{"compound": "hexagonal YPd₂B", "space_group": "P6₂22", "method": "r2SCAN", "elastic constant (C11) [GPa]": 220, "elastic constant (C12) [GPa]": 111, "elastic constant (C13) [GPa]": 106, "elastic constant (C33) [GPa]": 186, "elastic constant (C44) [GPa]": 45.7}
{"compound": "orthorhombic GeSbS", "space_group": "Pnna", "method": "r²SCAN+rVV10", "elastic constant (C11) [GPa]": 55.6, "elastic constant (C12) [GPa]": 33.7, "elastic constant (C13) [GPa]": 10.9, "elastic constant (C22) [GPa]": 56.9, "elastic constant (C23) [GPa]": 12.5, "elastic constant (C33) [GPa]": 16.4}